Computed values

## Bi3S3O2 (space group I4/mmm), at 1 GPa
GW (G0W0@HSE06) results
theoretical direct band gap: 0.922 eV

## rhombohedral GaIn4AsSb4 (space group R3m)
DFT (r2SCAN) results
volume: 33 Å3/atom

## rhombohedral Cs4CrGeBr12 (space group R-3m), +1.5% uniaxial strain along [0001]
DFT (PBEsol) results
magnetic moment per atom: 0.1 μ_B/atom

## Cu3Au-type PtNi3, +2% biaxial strain in the (111) plane
WC results
magnetic moment per atom: 0.6 μ_B/atom
measured: unstrained PtNi3 (Cu3Au type (L1_2), ordered, Pm-3m): saturation moment per atom = 0.38 μB (annealed, ordered; extrapolated to 0 K)

## monoclinic Cd8SeS3Te4 (space group Pm)
DFT (r2SCAN) results
theoretical band gap E_g: 0.4 eV

## hexagonal SrAgAs (space group P-6m2)
hybrid DFT (HSE06) results
theoretical band gap E_g: 0.0 eV

## orthorhombic MgMn2SSe2 (space group Imm2)
MACE-MPA-0 (machine-learned potential) results
remark: not the ground state
ΔE_f: -0.7 eV atom⁻¹

## trigonal CsGeSbI6 (space group P312)
DFT (r2SCAN) results
remark: doubtful
directionally averaged hole effective mass (harmonic mean): 7.484 mₑ

## Sr2Ca4SeTe5 (space group C2/m), -1% uniaxial strain along [010]
hybrid DFT (HSE06) results
remark: doubtful
electron band mass: 0.34 mₑ

## tetragonal V2Ru4ZnSi (space group P4/nmm), +1.5% biaxial strain in the (100) plane
SG4 results
mean density of states in a window of roughly ±0.4 eV centred on E_F: 0.359 states/eV per atom

## tetragonal Ti2TaNbRu2Al10 (space group I4/mmm)
GAM results
theoretical band gap E_g: 0.0 eV

## RuNi5Cu4 (space group P4/mmm)
DFT (LDA) results
mean density of states in a window of roughly ±0.2 eV centred on E_F: 1.392 states/eV per atom